* LaZnIn in P63mc, no. 186, cadmium-for-zinc substitution, 1 out of 8: r2SCAN unit cell dimension a 4.799 angstrom, lattice constant c 7.850 angstrom, average bond length at the dopant site (10 nearest neighbors) 3.261 angstrom, relative change in volume per atom 1.138 %
* ordered Ta0.5Nb0.5C in P4/nmm, no. 129: r2SCAN unit cell dimension a 3.165 angstrom, lattice constant c 8.926 angstrom, mass density 11.06 g/cc, average nearest-neighbor distance 2.217 angstrom, shortest nearest-neighbor distance 2.203 angstrom